First-principles data

formula & case & theory & remark & RMS field spread σ$_{B}$ of the whole In, Ga and H EPR hyperfine pattern about its center of gravity [mT] & overall ESR hyperfine broadening from In, Ga and H nuclei (standard deviation σ, single dominant nucleus excluded) [mT] & participation ratio (PR) of the spin density as a fraction of a roughly 180-atom cell \\
\hline
amorphous phase of In-Ga-Zn-O with 10:1:1 cation stoichiometry & O vacancy (charge +1; the missing O was bonded to 2 In and 1 Ga; nearest metals Ga at 2.0 Å, In at 2.3 Å, In at 2.7 Å, Zn at 3.6 Å and Ga at 3.8 Å) & HSE06 on r2SCAN geometries & not checked against measurements; a learned potential made the glass; this form is never the stable one in HSE06 & 87.9 & 51.7 & 0.033 \\